DFT results

We ran HSE06 on r2SCAN geometries on Se-doped SnO2 (P42/mnm, 3.12% of O sites substituted, 1.7×10²¹ cm⁻³) (periodic array of neutral dopants, at the undoped r2SCAN lattice, site symmetry m, no spin-orbit coupling) (remark: not checked against measurements; another form is close in energy, and other methods may prefer it) and found that its EV(doped) − EV(undoped) with the host cores aligned is -0.136 eV, its remaining spectral weight at the top of the valence band is 81 %, its Se share of the VB edge is 1.3 %, its ΔEC on doping (host-core aligned) is 0.173 eV, its Bloch spectral weight of the CB edge is 94 % and its projection of the CBM state onto Se is 3.0 %.

We ran HSE06 on r2SCAN geometries on GaAs (F-43m) with a substitutional phosphorus concentration of 1.4×10²¹ cm⁻³ (6.25% of the arsenic sublattice) (periodic array of neutral dopants, at the undoped r2SCAN lattice, no spin-orbit coupling) (remark: not checked against measurements) and found that its EV(doped) − EV(undoped) with the host cores aligned is -0.028 eV, its remaining spectral weight at the top of the valence band is 99 %, its P share of the VB edge is 3.8 %, its ΔEC on doping (host-core aligned) is -0.007 eV, its Bloch spectral weight of the CB edge is 100 % and its projection of the CBM state onto P is 3.5 %.

We ran r2SCAN on r2SCAN+rVV10 geometries on 2H-WS2 (P63/mmc) with I on 1% of the S sites (3.7×10²⁰ cm⁻³) (bulk layered crystal, periodic array of neutral dopants, at the undoped r2SCAN+rVV10 lattice, no spin-orbit coupling) (remark: not checked against measurements; its carriers are neither clearly free nor bound) and found that its EV(doped) − EV(undoped) with the host cores aligned is -0.012 eV, its remaining spectral weight at the top of the valence band is 99 % and its I share of the VB edge is 0.1 %.

When cubic BN (F-43m) containing 1.3×10²¹ cm⁻³ substitutional S on N sites (1.56% site fraction) (periodic array of neutral dopants, at the undoped r2SCAN lattice, no spin-orbit coupling) is calculated with r2SCAN meta-GGA (remark: not checked against measurements), the EV(doped) − EV(undoped) with the host cores aligned is 0.002 eV, the remaining spectral weight at the top of the valence band is 99 %, the S share of the VB edge is 1.9 %, the ΔEC on doping (host-core aligned) is -0.142 eV, the Bloch spectral weight of the CB edge is 99 % and the projection of the CBM state onto S is 4.7 %.

We ran r2SCAN meta-GGA on P-substituted InGaZnO4 (R3m, 11.1% of the Ga sublattice, 1.4×10²¹ cm⁻³) (crystal with Ga and Zn in separate layers, periodic array of neutral dopants, at the undoped r2SCAN lattice, site symmetry m, no spin-orbit coupling) (remark: not checked against measurements; another form is close in energy, and other methods may prefer it) and found that its EV(doped) − EV(undoped) with the host cores aligned is -0.105 eV, its remaining spectral weight at the top of the valence band is 94 %, its P share of the VB edge is 0.1 %, its ΔEC on doping (host-core aligned) is -0.189 eV, its Bloch spectral weight of the CB edge is 96 % and its projection of the CBM state onto P is 1.9 %.

We ran r2SCAN meta-GGA on the F-43m ZnSe host with sodium incorporated at 1.56% of the zinc lattice positions (3.4×10²⁰ cm⁻³) (periodic array of neutral dopants, at the undoped r2SCAN lattice, no spin-orbit coupling) (remark: not checked against measurements) and found that its EV(doped) − EV(undoped) with the host cores aligned is 0.053 eV, its remaining spectral weight at the top of the valence band is 91 %, its Na share of the VB edge is 0.1 %, its ΔEC on doping (host-core aligned) is 0.051 eV, its Bloch spectral weight of the CB edge is 98 % and its projection of the CBM state onto Na is 0.1 %.

We ran LAK on r2SCAN geometries on β-Ga2O3:Re (C2/m) with [Re] = 1.6×10²¹ cm⁻³ (4.17% of the Ga sites) (periodic array of neutral dopants, site beside 6 O, at the undoped r2SCAN lattice, site symmetry m, no spin-orbit coupling) (remark: not checked against measurements; dopant states pin the Fermi level, so the carrier count is an estimate) and found that its EV(doped) − EV(undoped) with the host cores aligned is -0.055 eV, its remaining spectral weight at the top of the valence band is 97 %, its Re share of the VB edge is 0.1 %, its Ev(minority spin) − Ev(majority spin) is 0.018 eV, its ΔEC on doping (host-core aligned) is 0.075 eV and its Bloch spectral weight of the CB edge is 95 %.

When GaAlAs2 (P-4m2) with Cd on 6.25% of the Al sites (6.8×10²⁰ cm⁻³) (ordered alloy, periodic array of neutral dopants, at the undoped r2SCAN lattice, no spin-orbit coupling) is calculated with HSE06 on r2SCAN geometries (remark: not checked against measurements), the EV(doped) − EV(undoped) with the host cores aligned is 0.142 eV, the remaining spectral weight at the top of the valence band is 90 %, the Cd share of the VB edge is 3.2 %, the ΔEC on doping (host-core aligned) is 0.034 eV, the Bloch spectral weight of the CB edge is 95 % and the projection of the CBM state onto Cd is 0.2 %.